First-principles data

Mo2CrGa (Ama2) by r2SCAN → single-crystal elastic constant C44 140 GPa, single-crystal elastic constant C55 101 GPa, single-crystal elastic constant C66 101 GPa
AgPtAsS2 (#36) by r2SCAN → B/G 4.10, longitudinal sound velocity 4.22 km/s, shear wave velocity 1.81 km/s, average sound speed v_avg 2.05 km/s, Debye temperature θ_D 227 K, κ_min 0.60 W/(m·K)
KAsSeO6 (#149) by r2SCAN → m_h (∥ ab) 7.8 m₀
La-Al-Bi compound La5Al2Bi (#140) by r2SCAN → μ_0M_s 0.044 T, spin polarisation P(E_F) 45 %
rubidium silver copper chloride (Rb2AgCu2Cl6) (#12) by r²SCAN+U+rVV10 → formation enthalpy -1.2 eV per atom
C11H17N3O3 (#7) by r²SCAN+SOC → VB spin splitting 0.00 meV, energy separation of the spin-split conduction bands 0.00 meV
K2CuF4 (potassium tetrafluorocuprate(II)) (#64) by r2SCAN → shear modulus 20.1 GPa, Young's modulus 52.1 GPa, Poisson coefficient 0.30, volumetric mass density 3.35 g/cm3, bulk modulus B 42.1 GPa, universal anisotropy index A^U 0.46 [experiment: K2CuF4 (I4/mmm): density = 3.29 g/cm³; K2CuF4 (tetragonal): shear modulus = 20.28 GPa (298 K, Hill average of measured single-crystal constants, Brillouin scattering), Poisson's ratio = 0.272 (298 K, Hill average of measured single-crystal constants, Brillouin scattering), bulk modulus = 37.63 GPa (298 K, adiabatic, Hill average of measured single-crystal constants, Brillouin scattering)]
cesium rubidium thallium bromide (CsRbTl2Br4) (#10) by r²SCAN+rVV10 → ΔE_hull 40 meV/atom, cohesive energy 2.98 eV per atom, volumetric mass density 4.95 g/cm3, formation enthalpy with spin-orbit coupling -1.404 eV per atom
C12H13N3S (#2) by r²SCAN+rVV10 → electron band mass 6.40 m₀
Cr-Al compound Cr4Al3 (#139) by r2SCAN (remark: metallic, and in good metals electrons carry most of the heat) → B/G 1.02, longitudinal sound velocity 7.01 km/s, shear wave velocity 4.57 km/s, average sound speed v_avg 5.01 km/s, Debye temperature θ_D 626 K, κ_min 1.6 W/(m·K)
C8H6CrO4 (#2) by r²SCAN+rVV10 shifted to the HSE06 gap → direct-transition absorption onset at α = 1 × 10⁴ cm⁻¹ 4.14 eV, computed excess of the optical onset over the energy gap 0.01 eV, direct-transition absorption onset at α = 10 × 10⁴ cm⁻¹ 4.55 eV, direct absorption coefficient at 589 nm 0.00 per μm, maximum theoretical PV efficiency for a 0.5-micrometer-thick absorber (direct absorption only) 0.0 %
Ag3IrF6 (P21/c) by r²SCAN shifted to the HSE06 gap+SOC → n(589 nm) nearly ⊥ ab 1.83, refractive index for 589 nm light polarised parallel to the b-axis 1.83, principal refractive index at 589 nm (9° from a) 1.84
NdP5O14 (Pmna) by r²SCAN shifted to the HSE06 gap (remark: 4f levels left out) → direct-transition absorption onset at α = 1 × 10⁴ cm⁻¹ 8.12 eV, computed excess of the optical onset over the energy gap 0.62 eV, direct-transition absorption onset at α = 10 × 10⁴ cm⁻¹ 8.59 eV, direct absorption coefficient at 589 nm 0.00 per μm, maximum theoretical PV efficiency for a 0.5-micrometer-thick absorber (direct absorption only) 0.0 %
Ni2Mn3Ti(PO4)6 (#1) by r²SCAN+U → Bader volume averaged over Ni sites 10.3 Å³, Bader volume averaged over Mn sites 7.3 Å³, Bader volume averaged over Ti sites 6.7 Å³, Bader volume averaged over P sites 2.8 Å³, Bader volume averaged over O sites 14.7 Å³
Y-Ta-Pt compound Y3TaPt12 (#123) by r2SCAN → unscreened Drude plasma frequency ħω_p 3.49 eV, lowest volume plasmon energy E_p 13.03 eV, opaque-surface solar absorptance α_sol 44 %, fraction of daylight transmitted by a 10-nm-thick film 11 %, hyperbolic bandwidth 0.00 eV, interband ε_2 averaged over 800–2500 nm 19
K2ZrAs2O6 (#164) by r2SCAN → 3p-projected electron count per K site in the occupied bands 6.0, occupied K 3p band center relative to the valence band maximum -12.22 eV, 4d-projected electron count per Zr site in the occupied bands 1.8, occupied Zr 4d band center relative to the valence band maximum -3.69 eV, 4s-projected electron count per As site in the occupied bands 1.2, occupied As 4s band center relative to the valence band maximum -7.03 eV
C6H16Cu2F4N2O6P2 (#14) by r²SCAN+rVV10 → single-crystal elastic constant C44 14.2 GPa, single-crystal elastic constant C55 7.7 GPa, single-crystal elastic constant C66 5.9 GPa, single-crystal elastic constant C15 4.4 GPa, single-crystal elastic constant C25 -2.0 GPa, single-crystal elastic constant C35 -0.3 GPa
SiCCl3F3 (#12) by HSE06 → computed smallest direct gap 7.72 eV, computed band gap with SOC 7.72 eV
V3Co4Ga (P4/mmm) by r2SCAN → nearest-neighbour V–Co distance 2.48 Å, nearest-neighbour Co–Ga distance 2.50 Å
Ba-Ir-Cu-Zn compound BaIrCuZn (#160) by r2SCAN → computed band gap 0.0 eV
CsRbSeO3 (#164) by r2SCAN → ΔE_hull 0.0 meV/atom, cohesive energy 3.68 eV per atom, volumetric mass density 4.21 g/cm3
Ba-Rh-In compound BaRhIn (#14) by r2SCAN → interband ε_2 averaged over 800–2500 nm 26
yttrium platinum antimonide (YPt5Sb) (#123) by r2SCAN → density of states at the Fermi level with spin-orbit coupling 0.14 per eV per atom
calcium indium nitride (Ca2InN) (#63) by r2SCAN → optical absorption per unit volume of a small spherical particle in water between 400 and 700 nm 23 μm²/μm³, optical absorption per unit volume of a small spherical particle in water between 700 and 1350 nm 5.5 μm²/μm³